DFT (PBE) predicts that ordered W0.5Mo0.5Si2 (100) (C2/m, No. 12) (3.9 Å film) has an electron work function of 4.38 eV.
RPBE gives YScAl2O6 (R32, No. 155) a ΔHf of -3.02 eV atom⁻¹.
DFT (PBEsol) gives a neutral Sn-on-Ge antisite in Sn2GeSiO8 (Pm) (48-atom cell, from the pure elements) an E_f of 0.13 eV.
PET-OMat-S (machine-learned potential) gives PdNiSi2 (Pmn21, No. 31) a lowest q = 0 optical phonon frequency ν_opt (minus sign if imaginary) of 101.2 1/cm.
MACE-MPA-0 (machine-learned potential) predicts that ordered Mg0.6Zn0.4O (I4/mmm, No. 139) has a ΔHf of -2.27 eV atom⁻¹.
r2SCAN meta-GGA gives MgCd2ZnS4 (Pm, No. 6) a computed width of the largest electronic gap close to EF of 2.223 eV and a computed HOMO-LUMO gap of 2.223 eV.
DFT (PBE) gives VNiSi (110) (F-43m, No. 216) (3.9 Å film) an average nearest-neighbour interatomic distance of 2.272 angstrom, a separation of the film's two opposite outermost atomic planes of 1.956 angstrom and a shortest interatomic distance of 2.230 angstrom.
PBE+D3(BJ) predicts that lithium disulfide (LiS) (P63/mmc, No. 194) has a CBM effective mass of 0.51 m_0.
DFT (PBE) predicts that ordered Sc0.25Al0.75N (010) (Cm, No. 8) (4.8 Å film) has a computed band gap Eg of 1.92 eV.
MACE-MPA-0 (machine-learned potential) gives SnHf2SiO8 (Imm2, No. 44) a mean atomic volume of 11.5 Å³/atom.
DFT (PBE) gives the (100) surface of rubidium trisulfide (Rb2S3) (Cmc21, No. 36) (15.1 Å film) an electron affinity χ of 3.09 eV.
rVV10 predicts that a sheet of 3R-MoS2 (R3m) (1 layer) has a computed direct gap Eg,dir of 1.625 eV.